Calculated properties

LiPF (P-3m1) by r2SCAN+rVV10 shifted to the HSE06 gap → n(E ⊥ c) at 589 nm 2.61, refractive index at 589 nm for light polarized along c 1.94
C10H13ClN3O3P (P-1) by r2SCAN+rVV10 shifted to the HSE06 gap → refractive index n at 31° from [100] (λ = 589 nm) 1.54, principal refractive index at 589 nm (44° from b) 1.79, index of refraction at 589 nm for light polarized 43° from the c-axis 1.93